Simulation summary

LaNi2Zn (space group Pmmn) | r2SCAN | nearest-neighbour Ni–Zn distance: 2.44 Å | nearest-neighbour La–Ni distance: 2.80 Å